Simulation summary

Crystal; Symmetry; Case; Theory; Remark; Result
BaSrSi; Pnma; (100) surface, ending in Ba over Sr; r2SCAN; The ionisation energy lies outside the usual range, so it may be wrong; tensile surface stress τ averaged over in-plane directions 1.1 N/m
Zn2SeS; P-4m2; (100) surface, ending in ZnSe over ZnS, from the bulk band edges; HSE06; -; EA 3.8 eV
Ge2P6Sr5(110); Pbam, no. 55; top layer Sr, then P, Sr and GeP, from the bulk band edges; HSE06; -; EA 1.5 eV
wurtzite GaN; P63mc; P on N's site next to Sn on Ga's site; HSE06; shallow levels aren't counted; only stable charge state 1 e
NaAlH4; I41/a; (001) surface, ending in 2 H over NaAl, from the bulk band edges; HSE06; -; ionization potential 7.2 eV
KP3Si2; C2/c, no. 15; Si on the P site, 8f (0.13, 0.19, 0.32); r2SCAN with HSE06 band edges; -; FWHM at 300 K of the luminescence from hole capture by a centre of charge -1 0.35 eV
CuLa5O7S5Ti2(101); Pnma, no. 62; top layer Cu, then O, from the bulk band edges; r2SCAN; -; ionization potential 4.5 eV
Ni0.938Ge0.062O; Fm-3m, no. 225; statistically disordered mixed crystal; HSE06; -; calculated electronic band gap 2.2 eV
Mg3Nb2O8 (magnesium niobium oxide); Cmce, no. 64; substitutional Co impurity at the Mg site, Wyck. 8e, frac. coords [0.25, 0.13, 0.25]; r2SCAN with HSE06 band edges; -; FWHM at 300 K of the luminescence from hole capture by a centre of charge -1 0.50 eV
CsF2NO4S2(10-1); P21/c, no. 14; top layer O, then N, from the bulk band edges; HSE06; -; ionization potential 8.8 eV
La6MoO12 (lanthanum molybdenum oxide); R-3, no. 148; La vacancy defect; r2SCAN with HSE06 band edges; further charges may be stable; emission FWHM at 300 K for electron capture in charge state 0 0.78 eV
Sb6O7(SO4)2; Ccc2; (010) surface, ending in O over Sb, from the bulk band edges; HSE06; -; EA 2.7 eV
Bi3AsS6; P21/m; (001) surface, ending in S over Bi and S, from the bulk band edges; r2SCAN+rVV10; -; EA 4.8 eV
Li16N8OTa2(0001); R-3, no. 148; top layer 3 Li, then 3 N, from the bulk band edges; HSE06; -; EA -0.6 eV
2H-MoS2; P63/mmc, no. 194; Mo self-interstitial, in the growth environment that most promotes this defect; r2SCAN+rVV10 with HSE06 band edges; further charges may be stable; formation energy (charge -3, Fermi level at VBM) 8.33 eV
YBiO4; P2/c; Y vacancy; HSE06; -; "E(3+/2+) - E_VBM 0.74 eV; E_CBM - E(3+/2+) 1.42 eV; E(2+/+) - E_VBM 0.99 eV; E_CBM - E(2+/+) 1.17 eV; E(-/3-) - E_VBM 1.93 eV; E_CBM - E(-/3-) 0.23 eV"